Computed values

[r2SCAN ΔSCF on r2SCAN+rVV10 geometries] α-cristobalite SiO2(101) surface with 4.9 single silanol groups per nm², C atom (bonded to 3 H and N; one of 2 alike) of intact adsorbed AlH3(NEtMe2), areal coverage of 0.61 per square nanometer (remark: not checked against measurements): core-level C 1s binding-energy shift (relative to C bonded to 3 H and N in gaseous AlH3(NEtMe2)) = -0.34 eV, initial-state part of the C 1s shift (relative to C bonded to 3 H and N in gaseous AlH3(NEtMe2)) = 0.18 eV, final-state (screening) part of the C 1s shift (relative to C bonded to 3 H and N in gaseous AlH3(NEtMe2)) = -0.52 eV